1. α-cristobalite SiO₂(101) surface with 4.9 single silanol groups per nm², C atom (in C2H8GaHfO3; bonded to 3 H and Ga; one of 2 alike) of the adsorbed product of the step Hf-O-H* + GaMe3 → Hf-O-GaMe2* + CH4 (earlier: HfCl4 binds at O-H and loses Cl as HCl, then H2O replaces the grafted group's Cl with OH, releasing HCl (three times)), coverage 0.61 per nm²: HSE06 ΔSCF on r2SCAN+rVV10 geometries (remark: not checked against measurements; the product may have lower forms) core-level C 1s binding-energy shift (relative to C bonded to 3 H and Ga in gaseous GaMe3) -0.33 eV
2. Ru(0001)-(1×1)-H with H in all fcc hollows, C atom (bonded to 2 H and 2 C; one of 2 alike) of intact adsorbed BuNH2, coverage 0.99 per nm²: r2SCAN ΔSCF on r2SCAN+rVV10 geometries (remark: not checked against measurements; the hole is probably overscreened in this small cell) core-level C 1s binding-energy shift (relative to C bonded to 2 H and 2 C in gaseous BuNH2, 1.52 and 1.53 Å from its heavy neighbours, after adding the adsorbate-free surface's work function) -0.56 eV, final-state (screening) part of the C 1s shift (relative to C bonded to 2 H and 2 C in gaseous BuNH2, 1.52 and 1.53 Å from its heavy neighbours, after adding the adsorbate-free surface's work function) -1.70 eV
3. pristine Co(0001), C atom (bonded to H, O and C, and to Co of the surface) of intact adsorbed MeCHO, coverage 1.19 per nm²: r2SCAN ΔSCF on r2SCAN+rVV10 geometries (remark: not checked against measurements) core-level C 1s binding-energy shift (relative to C bonded to H, O and C in gaseous MeCHO, after adding the adsorbate-free surface's work function) -4.35 eV, initial-state part of the C 1s shift (relative to C bonded to H, O and C in gaseous MeCHO, after adding the adsorbate-free surface's work function) 0.46 eV, final-state (screening) part of the C 1s shift (relative to C bonded to H, O and C in gaseous MeCHO, after adding the adsorbate-free surface's work function) -4.81 eV
4. TiN(111), with a full layer of O in the places of the next N, and H on one O in three, C atom (bonded to H, O and C, and to Ti of the surface) of intact adsorbed benzaldehyde, coverage 1.08 per nm²: PBEsol ΔSCF on r2SCAN+rVV10 geometries (remark: not checked against measurements; an idealized termination; a bond of the surface opens) core-level C 1s binding-energy shift (relative to C bonded to H, O and C in gaseous benzaldehyde, after adding the adsorbate-free surface's work function) -4.49 eV